First-principles data

We ran r2SCAN on Pr₂Zr₂O₅S₂ (I4/mmm) and found that its total magnetic moment per atom is 0.4 μ_B/atom.
We ran HSE06 on RbCeS2 (R-3m) (+2.4% uniaxial strain along [1-100], other dimensions held) and found that its total magnetic moment per atom is 0.2 μ_B/atom.